Simulation summary

formula & symmetry & functional & theoretical band-gap energy [eV] \\
\hline
monoclinic K2PBr5 & C2 & HSE06 & 2.9 \\